HISS predicts that a (100)-oriented surface of potassium tin bromide (KSnBr3) (Cmcm) (4.3 Å film) has an E_vac − E_VBM of 5.7 eV.
vdW-DF2 gives a (11-20)-oriented surface of NaFeO6I (P312) (10.0 Å film) (remark: doubtful) an E_vac − E_VBM of 7.0 eV.